BaCa₂Zn₃O₃S₃ in R3
functional: LC-ωPBE
volume: 18.2 Å³/atom

B19 MoIr in Pmma, +2% biaxial strain in the (001) plane, other dimensions held
functional: DFT-LDA
density of states within about 0.2 eV of the Fermi level: 0.694 states/eV per atom
mean Fermi velocity: 5.597 10⁵ m/s

Ba₃Si₅ in P6̄2m
functional: r2SCAN+D3(BJ)
formation energy: -0.46 eV/atom

Sr₂CN₂BrI in Cm, lattice fixed to that of Ba₂CN₂BrI
functional: DFT (PBEsol)
lowest optical phonon at the zone centre (negative if imaginary): 49.78 cm⁻¹
mean electronic relative permittivity: 3.361
long-wavelength refractive index (mean over directions): 1.833

PbSi5C6 in P-4m2
functional: DFT (PBEsol)
bulk modulus: 197 GPa

AlGa in P6̄m2
functional: r2SCAN meta-GGA
density of states within about 0.2 eV of the Fermi level: 0.391 states/eV per atom

Ga₆N₃PAs₂ in P31m
functional: r2SCAN meta-GGA
formation energy: -0.20 eV/atom

In4GaAs5 in I-4
functional: DFT (PBEsol)
volume: 27.0 Å³/atom

NaBiF₄ in I4₁/amd
functional: HSE06 hybrid DFT
formation energy: -2.61 eV/atom

Sr₂ZrPdO₆ in Fm3̄m
functional: r2SCAN meta-GGA
computed band gap: 1.73 eV

CrIrAu₂ in P4/mmm
functional: PBEsol+SOC
density of states within about 0.4 eV of the Fermi level: 0.944 states/eV per atom
largest spin moment on one atom: 3.095 μB
largest orbital moment on one atom, in size: 0.155 μB

Na₂PbCl₆ in P3̄m1
functional: HSE06 hybrid DFT
computed band gap: 2.75 eV

ZrNiCuAl in P6̄m2
functional: SevenNet-l3i5 (machine-learned potential)
elastic constant C44: 45.59 GPa
Poisson's ratio (Hill average): 0.347
longitudinal speed of sound in a polycrystal: 5.376 km/s
transverse speed of sound in a polycrystal: 2.600 km/s
elastic Debye temperature: 350.7 K

Y₂ScGaN₄ in Pmmm
functional: DFT (PBEsol)
mean electron effective mass: 0.17 m_e

Sr₆Ca₂N₄Se in R3m, biaxial ε∥ = +0.8%, (0001) plane
functional: HSE06 hybrid DFT
strain normal to the (0001) plane: -0.550 %

Ba₂ZnO₂ClBr in I4mm
functional: DFT-LDA
hole mass (harmonic mean over directions): 0.756 m_e

Sc₆Al₂CN in Fm3̄m, uniaxial strain ∥ [111]: +2.4%, transverse dimensions constant
functional: r2SCAN meta-GGA
density of states within about 0.2 eV of the Fermi level: 0.326 states/eV per atom
energy relative to the unstrained cell: 7.118 meV/atom
uniaxial stress, positive in tension: 5.258 GPa

YPd₆Zn in P4/mmm
functional: MACE-MPA-0 (machine-learned potential)
formation energy: -0.57 eV/atom

LiSrIrH₆ in F4̄3m
functional: AM05+SOC
volume: 10.7 Å³/atom

fluorite-type SrCl2 in Fm-3m, +1.2% biaxial strain in the (111) plane
functional: r2SCAN meta-GGA
lattice constant a: 7.017 Å
density: 3.049 g/cm³
mean distance to the nearest neighbour: 3.004 Å
shortest distance from Cl to its first shell of neighbours: 3.004 Å
longest distance from Cl to its first shell of neighbours: 3.050 Å
strain normal to the (111) plane: -1.413 %
experimental value: unstrained SrCl2 (fluorite type, Fm-3m): a = 6.977 Å; unstrained SrCl2 (fluorite, Fm-3m): density 3.052 g/cm³ (300 K, X-ray)

YSc₃Ge₄ in Cm
functional: DFT-LDA
density of states within about 0.4 eV of the Fermi level: 0.538 states/eV per atom

Cs₂K₂Mg₄SbAs₃ in I4mm, biaxial ε∥ = -1.5%, (001) plane
functional: HSE06 hybrid DFT
remark: without LO-TO splitting
highest zone-center phonon frequency: 321 cm-1

Ru₂Ge₃ in P4̄c2
functional: OFR2
computed band gap: 0.42 eV
experimental value: band gap 0.34 eV (tetragonal (high-temperature), high-temperature phase, from resistivity, resistivity vs temperature)

FePdRhGe in F-43m
functional: SevenNet-0 (machine-learned potential)
remark: doubtful: the cell is unstable against strain in DFT
elastic constant C11: 151.8 GPa
elastic constant C12: 170.8 GPa
elastic constant C44: -37.83 GPa

Nb₅Cr in Cmmm, under 20 GPa pressure
functional: PET-OMat-S (machine-learned potential)
volume: 15.7 Å³/atom

Cd5Se2Te3 in R3m
functional: DFT (PBEsol)
lowest optical phonon at the zone centre (negative if imaginary): 19.19 cm⁻¹
mean lattice thermal conductivity at 300 K: 3.892 W/(m K)
lattice thermal conductivity across the c axis at 300 K: 3.981 W/(m K)
lattice thermal conductivity along the c axis at 300 K: 3.713 W/(m K)
mean lattice thermal conductivity at 300 K with a single isotope of each element: 3.941 W/(m K)

CsRbLiInH6 in P3m1, +1.6% biaxial strain in the (0001) plane
functional: DFT (PBEsol)
lowest optical phonon at the zone centre (negative if imaginary): 42.39 cm⁻¹
mean electronic relative permittivity: 3.705
long-wavelength refractive index (mean over directions): 1.925
birefringence (extraordinary less ordinary index): 0.077

YNbO₄ in P2/c, under 5 GPa pressure
functional: r2SCAN meta-GGA
lattice constant a: 5.069 Å
lattice constant b: 5.353 Å
lattice constant c: 5.269 Å
density: 5.736 g/cm³
mean distance to the nearest neighbour: 1.959 Å
shortest distance from O to its first shell of neighbours: 1.852 Å
experimental value: YNbO4 (β-fergusonite, C2/c) at ambient pressure: density 5.57 g/cm³ (calculated from cell)

V₆Pd₂CuAu in Amm2, uniaxial strain ε = -1% along [001]
functional: DFT (PBEsol)
density of states within about 0.2 eV of the Fermi level: 0.854 states/eV per atom
energy relative to the unstrained cell: 0.244 meV/atom
uniaxial stress, positive in tension: -0.820 GPa

Zr₂PtPdGa₂ in P6̄m2
functional: DFT (PBEsol)
volume: 16.7 Å³/atom

BeMg₃S₃Se in R3m
functional: PET-OMat-S (machine-learned potential)
bulk modulus: 56 GPa

Ba₄AsP in P4/mmm
functional: r2SCAN+SOC
volume: 39.0 Å³/atom